DFT results

Al$_{2}$Ni$_{3}$Ca (#191), $\mathrm{Ba_{Ca}}$, 1 in 6 by vdW-DF3-opt2 -> mean density of states in a window of roughly ±0.4 eV centred on E$_{F}$ 0.454 states/eV per atom
LaBiTe (Pnma), neutral Bi vacancy, 24-atom cell by r²SCAN -> average outward displacement of the defect's nearest neighbors -0.094 Å, maximum host-atom displacement 0.269 Å
CoFe$_{3}$Mn$_{3}$ (#160) by MEAM (force field) (remark: not the ground state; without LO-TO splitting) -> maximum zone-center phonon frequency (no LO-TO splitting) 267 cm⁻¹
W4Mn (I4/m), (100) surface, 10.3 Å film by r²SCAN -> vacuum work function 4.2 eV
CrLaF$_{6}$ (001) surface (#225), 12.6 Å film by GGA-PBEsol -> surface energy σ 0.5 J m-2
W$_{4}$SiSe$_{7}$ (#187), close pair by r²SCAN+rVV10 -> minimum distance between the two silicon atoms 2.492 Å
Pb$_{3}$O$_{4}$ (#135), $\mathrm{Nb_{Pb}}$ (6-fold site), 1 in 12 by B3LYP (remark: doubtful: the run may have ended in a false, metastable or unconverged electronic or spin state) -> theoretical largest energy gap near the Fermi level 0.768 eV, theoretical E$_{gap}$ (HOMO-LUMO) 0.000 eV, total spin moment m$_{s}$ of the cell 0.000 Bohr magnetons, maximum site-projected spin moment 0.000 Bohr magnetons [expt.: undoped Pb3O4 (red lead, P42/mbc): band gap = 2.14 eV]
NbWTi2C4 (C2/m) by r²SCAN -> V/N 10 Å³/atom